First-principles data

Q: What does DFT-LDA give for V3Ag4 in P6/mmm?
A: The electronic DOS in a window of about ±0.2 eV centered on the Fermi energy is 0.663 states/eV per atom.

Q: What does DFT-LDA give for PbSn$_{7}$O$_{12}$ in P1?
A: The calculated E$_{g}$ is 0.45 eV.

Task: estimate the r²SCAN+D4 result for Rb2AsCl5 in I4mm (remark: without LO-TO splitting).
Answer: highest optical phonon frequency at Γ 385 cm⁻¹

Q: What does TM give for ε-Ti$_{2}$N?
A: The electronic DOS in a window of about ±0.4 eV centered on the Fermi energy is 0.496 states/eV per atom.

Task: estimate the PET-OMAD-S (machine-learned potential) result for Al$_{2}$GaBSb$_{4}$ in Amm2.
Answer: enthalpy of formation 0.11 eV atom⁻¹

Q: What does GGA-PBEsol give for NiTa$_{8}$Si$_{3}$ in P422?
A: The lowest zone-center optical phonon frequency (negative if imaginary) is 104.6 cm⁻¹.

Q: What does HSE03+SOC give for Ca2Ta2O7 in C2/m?
A: The calculated minimum direct energy gap is 6.134 eV.

Task: estimate the rev-vdW-DF2 result for AsSeI in P3m1 (remark: doubtful).
Answer: Tr(κ$_{L}$)/3 at 300 K 2.755 W/(m·K), κ$_{L}$ along the c axis at 300 K 0.947 W/(m·K) and Tr(κ$_{L}$)/3 at 300 K with zero isotopic mass variance 2.761 W/(m·K)

Q: What does DFT-LDA give for Ba$_{4}$Te$_{3}$O in Pm$\bar{3}$m?
A: The hole conductivity effective mass (directional harmonic mean) is 1.144 m_e.

Q: What does r²SCAN give for Al$_{4}$CdSb$_{4}$Se in R3m?
A: The density is 4.455 g cm⁻³, the mean NN distance is 2.623 Å, the lattice parameter a is 4.362 Å, the lattice parameter c is 53.36 Å and the Al-site bond length averaged over the 4 nearest neighbours is 2.655 Å.

Task: estimate the r²SCAN result for NbTiBa$_{2}$O$_{6}$ in Fm$\bar{3}$m.
Answer: electronic DOS in a window of about ±0.2 eV centered on the Fermi energy 0.223 states/eV per atom

Task: estimate the GGA-PBEsol result for Sc$_{6}$As$_{3}$TeSe$_{2}$ in C2/m.
Answer: polycrystalline longitudinal elastic wave velocity v$_{l}$ 5.474 km s⁻¹, transverse sound velocity v$_{t}$ of the polycrystalline aggregate 3.197 km s⁻¹ and Debye temperature from elastic wave velocities 385.3 K